Calculated properties

Crystal & Space group & Case & Functional & Remark & Substitution energy [eV] \\
\hline
Nb2AlC MAX phase & - & Au(Al), 1/8 substitution & r2SCAN+rVV10 & doubtful & 0.8 \\
tin selenide SnSe & No. 87 & Bi(Sn), 1/12 substitution & TPSS & doubtful: it includes the strain energy of another functional's geometry & 1.0 \\
RbP2H3O6 & P-1 & Si substituting for P (site 2 of 2), 1 in 4 & mBEEF & doubtful: it includes the strain energy of another functional's geometry & 1.0 \\
intermetallic Pd3In & No. 221 & Cd(Pd), 1/24 substitution & DFT (PBEsol) & - & -0.5 \\
scandium indium hafnium nitride ScIn2Hf4N7 & No. 12 & Al(In), 1/4 substitution & DFT (PBEsol) & - & -2.6 \\
indium telluride In3Te4 & No. 166 & Ge(In) (site 1 of 2), 1/12 substitution & rVV10 & - & 0.5 \\
Zr3AlC2 MAX phase & P63/mmc & Pb substituting for Zr (6-fold site), 1 in 18 & hybrid DFT (HSE06) & - & 8.2 \\
luzonite Cu3AsS4 & - & Se(Cu) (site 1 of 2), 1/12 substitution & PET-MAD-S 1.6 (machine-learned potential) & - & 2.3 \\
magnesium niobium oxide Mg3Nb6O11 & No. 164 & Li(Nb), 1/12 substitution & DFT (r2SCAN) & - & 1.3 \\
manganese iron germanide MnFeGe & No. 59 & Al(Fe), 1/8 substitution & BEEF-vdW & doubtful: it includes the strain energy of another functional's geometry & 0.4 \\
intermetallic Ag5Sn & No. 155 & Mg(Ag) (next to 10 Ag and 2 Sn), 1/20 substitution & hybrid DFT (HSE06) & doubtful & -0.5 \\
C54 TiSi2 & - & Pb(Si), 1/24 substitution & hybrid DFT (HSE06) & - & 2.6 \\
Lu2Si2O7 & No. 12 & Se(Si), 1/6 substitution & DFT (r2SCAN) & - & 8.1 \\
hafnium nitride Hf4N5 & No. 87 & B(N) (4-fold site), 1/20 substitution & hybrid DFT (HSE06) & - & 4.2 \\
Ti3Zn2O & P4132 & Ga substituting for Zn, 1 in 8 & MACE-MPA-0 (machine-learned potential) & - & -0.6 \\
chalcopyrite CdGeP2 & No. 122 & Se(P), 1/16 substitution & PET-OMat-S (machine-learned potential) & - & -0.1 \\